Simulation summary

## lone indium adatom on suspended monolayer 1H-MoSe2 with a molybdenum monovacancy, in its adsorbed configuration
r²SCAN+rVV10 results
remark: this method missed its lab check
out-of-plane distance from the center plane of the sheet: 0.01 Å

## single Na atom on freestanding pristine monolayer 1T-PtSe2, transition state for permeation through the layer
r²SCAN+rVV10 results
out-of-plane distance from the center plane of the sheet: 0.01 Å
electrons lost by Na according to Bader charge analysis: 0.81 e
Hirshfeld spin moment of Na: 0.02 Bohr magnetons
total magnetization: 1 Bohr magnetons
d_min(Na–Pt): 2.46 Å
d_min(Na–Se): 2.67 Å

## one Re atom on free-standing monolayer h-BN with a divacancy, where it lands
r²SCAN+rVV10 results
remark: this method missed its lab check
out-of-plane distance from the center plane of the sheet: 0.89 Å

## single Al atom on suspended 1H-MoS2 monolayer with a nearest opposite-face pair of S vacancies at 6% biaxial tension, transition state for permeation through the layer
r²SCAN+rVV10 results
out-of-plane distance from the center plane of the sheet: 0.00 Å
electrons lost by Al according to Bader charge analysis: 1.24 e
Hirshfeld spin moment of Al: 0.06 Bohr magnetons
total magnetization: 1 Bohr magnetons
d_min(Al–Mo): 2.48 Å
sheet deformation energy: 0.81 eV